Simulation summary

r2SCAN ΔSCF on r2SCAN+rVV10 geometries gives a B atom (bonded to 3 Cl, and to O of the surface) of intact adsorbed BCl3 on AlN(0001) with OH (θ = 3/4) and H₂O (θ = 1/4) coadsorbed on separate top-layer Al atoms (areal coverage of 1.00 per square nanometer) (remark: its lab check passed, but had no case like this; the slab has an unscreened polarization field; the surface is metastable, as it has a lower form; the slab's own field lowers the top's lines by roughly 0.55 eV against the substrate's; a bond of the surface opens) a core-level B 1s binding energy (from the vacuum level of the adsorbate-free surface, calibrated to one measured line) of 197.53 eV. HSE06 ΔSCF on r2SCAN+rVV10 geometries gives a B atom (in BClHO; bonded to O and Cl, and to O of the surface) of the adsorbed product of the step O-BCl2* + H2O → O-BCl(OH)* + HCl (earlier: BCl3 binds at O-H and loses Cl as HCl) on amorphous InGaZnO₄ with 6.9 OH groups/nm² (areal coverage of 0.86 per square nanometer) (remark: its lab check passed, but had no case like this; one small patch, and a learned potential made the glass; the surface is metastable, as it has a lower form; the product may have lower forms) a core-level B 1s binding energy (from the vacuum level of the adsorbate-free surface, calibrated to one measured line) of 196.78 eV.